Calculated properties

At the DD-PBE0 on r²SCAN geometries level, interstitially incorporated Ir in H-containing amorphous SiOCN (11% H) (averaged over the lowest-energy site in each cell) (remark: not checked against measurements; the glass is a bond-switching model) shows a (2+/+) defect level above the top of the valence band of 1.42 eV, a (+/0) defect level above the top of the valence band of 2.78 eV and a (0/-) defect level above the top of the valence band of 4.28 eV. According to HSE06//r²SCAN+rVV10, initially bare 4H-SiC(11-20), after adsorbing 7.5 HF per nm² (1.07 nm² cell) (remark: r2SCAN+rVV10 missed its lab check on level shifts) has a vacuum potential energy step change from the unmodified surface, relative to the deep-slab potential of 0.52 eV. According to r2SCAN, Ga-site As in the core of the 90° Ga-core Shockley partial in cubic GaP (gallium(III) phosphide) (F4̄3m, no. 216) (Burgers vector 1/6⟨112⟩, line along ⟨110⟩, glide plane (111), core structure: glide set, with the double-period reconstruction, one defect per 15.4 Å of line) (remark: this method missed its lab check in Si; includes the potential of a charged line, which depends on the cell) has a binding energy to the dislocation (positive = attractive) for a mid-gap Fermi level, charge state +2 at the core and +1 in the bulk of 1.70 eV, an Eb to the dislocation (q = +2, Eb > 0 attractive) of 2.19 eV and an Eb to the dislocation (q = +1, Eb > 0 attractive) of 1.75 eV. According to PBE0-D3(BJ)/SMD//B3LYP-D4, the cleavage of the Si–N bond of the silicon nitride cluster model SiF₃-NHSiH₃ by HF in aqueous solution (microsolvated by 2 extra waters, 1 mol/L etchant, associative route) (remark: this method missed its lab check; in ωB97M-V/SMD it lies below a neighboring minimum, so is no barrier from that side) has a Gibbs free energy of the second transition state (H transfer) relative to the separated reactants at 25 °C of 6.3 kJ/mol. At the ωB97X-D3(BJ) level, the transition state for the gas-phase abstraction reaction Ga(C₂H₅)₃ + NH₂ → Ga(C₂H₄)(C₂H₅)₂ + NH₃ (reaction path with spin multiplicity 2) shows an absolute frequency of the imaginary mode of 1213 cm-1, a length of the extra gallium-nitrogen bond connecting the two reaction partners of 1.98 Å, a MBO of the extra Ga–N bond between the two reactants of 0.75, a Hirshfeld group charge Q of the atoms originating from the first reactant of 0.08 e and a net spin population (α − β) on the first reactant moiety of 0.89. At the r2SCAN level, the Ta-Ba pair (TaHf–BaHf) in m-hafnium dioxide (spin-polarized, total moment 0 μB at charge state +1 and 1 μB at charge state 0) (remark: one charge is never the lowest (negative U); such energies were too low in their lab check) shows a vertical emission energy for radiative electron capture at charge state +1 of 0.41 eV. According to r²SCAN with semicore states, an In atom (bonded to 5 O at 2.08 to 2.29 Å) in In-Zn-O in the amorphous phase (In:Zn at. ratio 2:1) (defect-free quenched configuration #7) (remark: such values missed their lab check, which had only other elements; a learned potential made the glass) has a ¹¹⁵In nuclear quadrupole coupling constant (C_Q) of -156 MHz. According to HSE06 on r²SCAN geometries, an O vacancy holding one H (charge 0; as H on metal; the missing O was bonded to 2 Ga and 1 Zn; nearest metals Ga at 1.8 Å, Ga at 2.0 Å, Zn at 2.4 Å, Ga at 3.6 Å and Ga at 3.6 Å) in amorphous Ga-Zn oxide (Ga:Zn = 2:1) (remark: not checked against measurements; a learned potential made the glass; it may ionize in a larger cell; this form is never the stable one in HSE06) has an rms width of the whole ESR spectrum from In, Ga and H hyperfine coupling of 169.3 mT, a standard deviation σ of the entire In, Ga and H hyperfine pattern in ESR after removing the nucleus with the largest contribution of 28.1 mT and a spin PR (fraction of the ~170-atom supercell) of 0.022. At the rev-vdW-DF2 level, the band of the Si-O stretch of OH bonded to Si (mixed with the Si-O stretch of O bonded to Hf and Si; 2 modes per cell) at the reacting site after the step O-H* + O-Hf(C5H5)(NMe2)2* → (O)2Hf(C5H5)(NMe2)* + HNMe2 (earlier: HfCp(NMe2)3 binds at O-H and loses NMe2 as HNMe2) on OH-terminated amorphous SiO₂ (4.1 OH nm⁻²) (in-plane cell area of 1.5 nm²) (remark: not checked against measurements; one small patch, and a learned potential made the glass; the product may have lower forms) shows an infrared band strength per cell for out-of-plane polarisation of 3.1 km/mol. According to r2SCAN, the Zn-Ge pair (ZnGa–GeGa) in beta-gallia (C2/m, no. 12) (ground-state structure at each charge state q) (remark: the supercell may bias an open shell's anisotropy; not checked against measurements) has a biaxial strain coefficient of the formation energy ((001) plane, tensile strain positive) in charge state +1, Fermi energy at the valence-band maximum of -63 meV/% and a strain derivative of the defect formation energy under uniaxial tension along [100], charge state +1, Fermi level at the VBM of -31 meV/%. At the DLPNO-CCSD(T)/CBS//B3LYP-D4 plus ωB97M-V/SMD solvation level, the aqueous cleavage of the Si-Sb bond of SiH2(OH)-SbH2 (a cluster model of antimony-doped silicon) by acid hydrolysis with H3O⁺ (microsolvated by 3 extra waters, 1 mol/L etchant, associative route) (remark: this method missed its lab check; probably too high, as the hydronium must stay beside the bond) shows a free energy of the pre-reaction complex with respect to the isolated reactants at 25 °C of 32.9 kJ/mol, a Gibbs free energy of TS1 relative to the separated reactants (2 H transfers) at 25 °C of 114.2 kJ/mol, a free energy ΔG of the first reaction intermediate (scissile bond intact) relative to the separate reactants at 25 °C of 86.2 kJ/mol, a ΔG of the second intermediate vs. separated reactants (adduct, 25 °C) of 97.5 kJ/mol, a free energy of the third transition state (Si-Sb bond breaking with hydrogen transfer) with respect to the isolated reactants at 25 °C of 102.3 kJ/mol and a relative Gibbs energy of the post-reaction complex (25 °C, separated reactants as zero) of -32.5 kJ/mol. According to PBEsol, Mn diffusion along the Σ3 (112)[1-10] symmetric tilt grain boundary in bcc Mo (remark: the same calculation in r2SCAN missed its lab check) has an activation energy for migration of the Mn–vacancy pair on Mo sites along [11̄0] of 1.18 eV, an activation energy for migration of the Mn–vacancy pair on Mo sites along [111̄] of 1.29 eV, a Mn interstitial/interstitialcy migration energy, [11̄0] direction of 1.04 eV and a Mn interstitial/interstitialcy migration energy, [111̄] direction of 1.26 eV.